Simulation summary

With r²SCAN, we obtain for Br incorporated on the O sublattice in GaInO4Zn (space group R3m, #160) (Wyckoff 3a site, coordinated by 1 Ga and 3 Zn, mean neighbour distance 1.98 Å) a nearest-neighbor Br-Zn distance (charge state +1) of 2.41 Å and a displacement of Br from the lattice site in charge state +1 of 0.34 Å.
With ωB97M-V without VV10//ωB97X-D3(BJ), we obtain for gaseous IrMeCl2 (name: dichloro(methyl)iridium) (remark: not checked against measurements) an average static electronic dipole polarizability of 12.4 Å³.